Calculated properties

r2SCAN+rVV10 predicts that tetragonal SnLaSe [I4/mmm] has a minimum Sn–Sn interatomic distance of 2.97 Å and a distance between the nearest lanthanum and selenium atoms of 3.05 Å.